Simulation summary

Compound  Symmetry  System  Theory  Remark  Calculated widest gap near the Fermi level [eV]  Calculated gap between filled and empty levels [eV]  Net spin moment of the cell [μB]  Largest spin moment on one atom [μB]
Y<sub>6</sub>ScGaN<sub>8</sub>  R-3m  Si replacing N (site 2 of 4), 1 out of 24  HSE06  doubtful: a hybrid seldom loses a moment, so this one has probably kept a false state from its start  0.448  0.000  0.000  0.000